Simulation summary

Within r2SCAN, InSc$_{2}$YO(101) (space group P4/mmm, No. 123) (a half-occupied layer of YSc termination above ScInO) is found to have an electron work function of 3.09 eV.
CuHf$_{2}$Sb$_{3}$(110) (space group P$\bar{4}$m2, No. 115) (a half-occupied layer of Hf$_{2}$Sb$_{2}$ termination above CuSb) was studied in r2SCAN, where its electron work function equals 4.53 eV.
In experiments on NbN (phase not stated), the work function is 3.92 eV. WC-type niobium mononitride(10$\bar{1}$0) (space group P$\bar{6}$m2, No. 187) (N termination above Nb) was studied in r2SCAN, where its electron work function equals 5.50 eV.
Within r2SCAN+rVV10, Bi$_{4}$Sb$_{3}$Te(001) (space group Pm, No. 6) (Bi termination above SbTe) is found to have an electron work function of 4.04 eV.
Within r2SCAN, Zn$_{2}$Ta$_{3}$N(100) (space group P4$_{1}$32, No. 213) (a half-occupied layer of TaN termination above Zn) is found to have an electron work function of 4.07 eV.
Within r2SCAN, PtCaSi(100) (space group P2$_{1}$3, No. 198) (Pt termination above Ca) is found to have an electron work function of 3.60 eV.
Within r2SCAN, Rh$_{3}$NiV$_{2}$(010) (space group Cmmm, No. 65) (VRh termination above VRh) is found to have an electron work function of 4.42 eV.
Within r2SCAN, AlZn$_{3}$Sr$_{4}$(001) (space group Pmm2, No. 25) (Sr termination above Al) is found to have an electron work function of 2.08 eV.
V$_{4}$CaO$_{10}$(011) (space group Aem2, No. 39) (3 O termination above 2 O) was studied in r2SCAN, where its electron work function equals 4.79 eV.
The (001) surface of MgZr3N4 (space group I4/mmm) (ending in MgZrN2 over Zr2N2) was studied in r2SCAN, where its electron work function equals 2.18 eV.
Within r2SCAN, the (001) surface of Co2GaAl (space group P4/mmm) (ending in half a plane of GaAl over 2 Co) is found to have an electron work function of 4.44 eV.
Ni$_{3}$Fe(10$\bar{1}$0) (space group P6$_{3}$/mmc, No. 194) (2 Ni termination above FeNi) was studied in r2SCAN, where its electron work function equals 4.81 eV.
Within r2SCAN, TaSnS$_{2}$(10$\bar{1}$1) (space group P6$_{3}$/mmc, No. 194) (a half-occupied layer of Sn termination above S) is found to have an electron work function of 4.53 eV.
Within r2SCAN, NiCo$_{4}$Sc$_{5}$(100) (space group P4/mmm, No. 123) (Co$_{4}$Ni termination above 5 Sc) is found to have an electron work function of 4.10 eV.
Within r2SCAN, the (110) surface of Zr3TiN (space group C2/m) (ending in Zr over Zr, Zr and Zr) is found to have an electron work function of 3.86 eV.
Within r2SCAN, Ga$_{4}$Au$_{3}$Sr$_{2}$Si(112) (space group P$\bar{4}$m2, No. 115) (AuGa termination above Sr$_{2}$AuGa$_{2}$Si) is found to have an electron work function of 3.81 eV.